Formula & Space group & Functional & Result \\
\hline
angelellite (Fe$_4$O$_3$(AsO$_4$)$_2$) & P$\bar{1}$, no. 2 & r2SCAN+U & rms displacement along one axis at 298 K (Fe) 0.071 Å; rms displacement along one axis at 298 K (As) 0.062 Å; rms displacement along one axis at 298 K (O) 0.082 Å \\
BaLaAgO$_3$ & P2$_1$/m, no. 11 & r2SCAN & rms displacement along one axis at 298 K (Ag) 0.138 Å; rms displacement along one axis at 298 K (Ba) 0.124 Å; rms displacement along one axis at 298 K (La) 0.095 Å; rms displacement along one axis at 298 K (O) 0.115 Å \\
BaMg$_3$Sn$_2$ & C2/m, no. 12 & r2SCAN & rms displacement along one axis at 298 K (Ba) 0.117 Å; rms displacement along one axis at 298 K (Mg) 0.121 Å; rms displacement along one axis at 298 K (Sn) 0.106 Å \\
ScCu$_2$ & I4/mmm, no. 139 & r2SCAN & rms displacement along one axis at 298 K (Sc) 0.081 Å; rms displacement along one axis at 298 K (Cu) 0.102 Å \\
GeRuS & Pmn2$_1$, no. 31 & r2SCAN & rms displacement along one axis at 298 K (Ge) 0.065 Å; rms displacement along one axis at 298 K (Ru) 0.053 Å; rms displacement along one axis at 298 K (S) 0.061 Å \\
La$_4$Cu$_4$O$_4$SeS$_3$ & P4mm, no. 99 & r2SCAN & rms displacement along one axis at 298 K (La) 0.074 Å; rms displacement along one axis at 298 K (Cu) 0.141 Å; rms displacement along one axis at 298 K (O) 0.083 Å; rms displacement along one axis at 298 K (Se) 0.092 Å; rms displacement along one axis at 298 K (S) 0.096 Å \\
La2CoInO6 & P21/c & r2SCAN+U & rms displacement along one axis at 298 K (La) 0.072 Å; rms displacement along one axis at 298 K (Co) 0.054 Å; rms displacement along one axis at 298 K (In) 0.060 Å; rms displacement along one axis at 298 K (O) 0.083 Å \\
Cs3SbO3 & P213 & r2SCAN+rVV10 & rms displacement along one axis at 298 K (Cs) 0.147 Å; rms displacement along one axis at 298 K (Sb) 0.131 Å; rms displacement along one axis at 298 K (O) 0.160 Å \\
Rb$_2$GeS$_3$ & C2/m, no. 12 & r2SCAN+rVV10 & rms displacement along one axis at 298 K (Rb) 0.171 Å; rms displacement along one axis at 298 K (Ge) 0.130 Å; rms displacement along one axis at 298 K (S) 0.161 Å \\
Sc$_4$N$_2$S$_3$ & C2/m, no. 12 & r2SCAN & rms displacement along one axis at 298 K (Sc) 0.072 Å; rms displacement along one axis at 298 K (N) 0.075 Å; rms displacement along one axis at 298 K (S) 0.083 Å \\
Sr7CaRh2O12 & R32 & r2SCAN & rms displacement along one axis at 298 K (Sr) 0.078 Å; rms displacement along one axis at 298 K (Ca) 0.076 Å; rms displacement along one axis at 298 K (Rh) 0.058 Å; rms displacement along one axis at 298 K (O) 0.084 Å \\
AgMgCrF$_6$ & P$\bar{3}$1c, no. 163 & r2SCAN+U & rms displacement along one axis at 298 K (Ag) 0.123 Å; rms displacement along one axis at 298 K (Mg) 0.110 Å; rms displacement along one axis at 298 K (Cr) 0.100 Å; rms displacement along one axis at 298 K (F) 0.129 Å \\
SrMg$_3$TiN$_4$ & Cm, no. 8 & r2SCAN & rms displacement along one axis at 298 K (Sr) 0.088 Å; rms displacement along one axis at 298 K (Mg) 0.072 Å; rms displacement along one axis at 298 K (Ti) 0.060 Å; rms displacement along one axis at 298 K (N) 0.076 Å \\
AgPtTeO6 & C2/c & r2SCAN & rms displacement along one axis at 298 K (Ag) 0.082 Å; rms displacement along one axis at 298 K (Pt) 0.065 Å; rms displacement along one axis at 298 K (Te) 0.066 Å; rms displacement along one axis at 298 K (O) 0.087 Å \\
CsI$_2$Br & Pnma, no. 62 & r2SCAN+rVV10 & rms displacement along one axis at 298 K (Cs) 0.192 Å; rms displacement along one axis at 298 K (I) 0.181 Å; rms displacement along one axis at 298 K (Br) 0.192 Å \\
TiO & P$\bar{6}$2m, no. 189 & r2SCAN+U & rms displacement along one axis at 298 K (Ti) 0.054 Å; rms displacement along one axis at 298 K (O) 0.062 Å \\